Computed values

Hf2AgGa [Fm-3m] by AM05 -> formation energy from the elements -0.22 eV/atom